Simulation summary

DFT (r2SCAN) gives a random alloy of LiNb0.5Ta0.5O3 in R3c a mean atomic volume of 11 Å^3/atom. r2SCAN with HSE06 band edges gives a P self-interstitial (P_i) in chalcopyrite GaAs0.5P0.5 in I-42d, no. 122 a no. of unpaired e⁻ (charge +1) of 0.00, a no. of unpaired e⁻ (charge 0) of 1 and a no. of unpaired e⁻ (charge -1) of 0.00. hybrid DFT (HSE06) predicts that a Li-on-Zn substitution (Li_Zn) in chalcopyrite SnZnN2 has a charge-state transition level (0/1-) referenced to the VBM of 0.05 eV and a charge-state transition level (0/1-) under the CBM of 1.12 eV. DFT (r2SCAN) predicts that the delta-Al3Ni2(10-10) surface (NiAl termination above NiAl) has a WF of 4.4 eV. r2SCAN+U gives the (10-12) surface of ZnNiPdF6 in P-31c (ending in 2 F over 2 F and ZnNi) an outward shift δz of outer F atoms with respect to mid-slab of -0.04 Å. r2SCAN with HSE06 band edges gives interstitial H in SrAu2O4 in I41/a an emission linewidth at 300 K for hole capture by the 0 charge state of 0.35 eV. hybrid DFT (HSE06) predicts that the (111) surface of cubic HfO2 in Fm-3m (ending in O over Hf, from the bulk band edges) has an ionization potential (IP) of 7.8 eV. hybrid DFT (HSE06) gives the H interstitial (H_i) in θ-Al2O3 a metastable charge-state transition level (1+/0) referenced to the VBM of 5.41 eV, a metastable charge-state transition level (1+/0) under the CBM of 1.15 eV, a metastable charge-state transition level (0/1-) referenced to the VBM of 3.27 eV and a metastable charge-state transition level (0/1-) under the CBM of 3.30 eV.